PBEsol (partly with r2SCAN force constants) + T-matrix and Boltzmann transport predicts that a Mg_Al center in zinc-blende aluminum arsenide [F-43m] (-1 charge state, 1 × 10²⁰ defects per cm³, excluding phonon scattering by free carriers) (remark: the same calculation in r2SCAN missed its lab check on dopants that give free carriers; the defect's scattering is probably a little low) has a lattice thermal conductivity at 300 K with a boundary scattering length of 20 nm of 6.61 W/(m·K), a lattice thermal conductivity at 300 K with a boundary scattering length of 100 nm of 14.5 W/(m·K) and a lattice thermal conductivity at 300 K with a boundary scattering length of 1000 nm of 28.8 W/(m·K).
r2SCAN+rVV10//rev-vdW-DF2 gives the elementary step cyclo[CH(SiI3)CHCHCHCH]* → cyclo[CH(SiI2)CHCHCHCH]* + I* over Si-terminated IrSi(011) (lattice parameters b < a < c) (remark: the same calculation in rev-vdW-DF2 missed its lab check) an E_a from the adsorbed reactant of 0.94 eV and a TS energy vs. gas-phase reactant of -1.41 eV.
r2SCAN-D4//ωB97X-D3(BJ) predicts that the gas-phase ion-pair formation e⁻ + CO → C⁺ + O⁻ + e⁻ (remark: not checked against measurements) has a thermochemical onset at 0 K of 21.09 eV.
ωB97M-V/SMD//B3LYP-D4 gives the oxidation of the Ge–Si linkage in the SiGe model compound GeH3–SiH3 with AcOOH in H2O (alternative path (not the lowest found) via multi-step oxidation, 3 extra explicit waters, 1 M etchant) (remark: this method missed its lab check; ωB97M-V's barriers for Ge and SiGe are far above those from measured etch rates) a ΔG‡ at 25 °C (maximum rise in G from the reactants or any prior minimum) of 119.9 kJ/mol.
r²SCAN predicts that wurtzite Al0.67Sc0.33N containing 16.7 at.% boron relative to total cations (zero stress, one Al24Sc16B8N48 special quasirandom structure (SQS), single-domain) (remark: not checked against measurements) has an elastic stiffness C11 of 289 GPa, an elastic stiffness C12 of 150 GPa, an elastic stiffness C13 of 121 GPa, an elastic stiffness C33 of 207 GPa and an elastic stiffness C44 of 96 GPa.
transition-state theory on rev-vdW-DF2//r2SCAN+rVV10 (no better than guessing on published processes) predicts that the initial uptake of tricarbonyl(1,3-cyclohexadiene)ruthenium after the inhibitor butanal (100 Pa; a full layer wherever it stays) on bare Ru(0001) surface relative to amorphous SiO2 with 4.1 OH nm⁻² (precursor partial pressure 10 Pa) (remark: this method missed its lab check on sticking probabilities; first steps on ideal surfaces, not a film's selectivity; one patch of a glass that a learned potential made; the limits are for a further step that takes 1 s or no time; the slab has a lower form; this approach missed its lab check on selectivity; uptake on Ru(0001) may be too high; uptake on SiO2 may be too low) has a lower limit of log10 of the uptake-rate ratio Ru(0001)/SiO2 at 150 °C of -10.5, a lower limit of log10 of the uptake-rate ratio Ru(0001)/SiO2 at 250 °C of -8.9, a lower limit of log10 of the uptake-rate ratio Ru(0001)/SiO2 at 350 °C of -7.8, an upper bound on log10 of the uptake-rate ratio, Ru(0001) to SiO2, at 150 °C of -1.1, an upper bound on log10 of the uptake-rate ratio, Ru(0001) to SiO2, at 250 °C of 0.5 and an upper bound on log10 of the uptake-rate ratio, Ru(0001) to SiO2, at 350 °C of -0.2.
B2GP-PLYP-D3(BJ)//ωB97X-D3(BJ) gives RuHF2 → RuHF + F (gas phase) (remark: not checked against measurements; a ground state's spin is unsure) a bond dissociation energy at 0 K of 4.78 eV.
LDA predicts that Ca-doped polar orthorhombic Hf0.5Zr0.5O2 (Pca2₁) with Ca on 3.12% of cation sites and charge-compensating vacancies on 1.56% of O sites ((001) epitaxial film, -2% biaxial strain, alloy modeled by one Zr16Hf15CaO63 SQS, polarization reversal of 32 formula units along the lowest path found without constraints) (remark: not checked against measurements; the path passes a structure below both polar states) has a polarization reversal barrier of 31.9 meV per formula unit.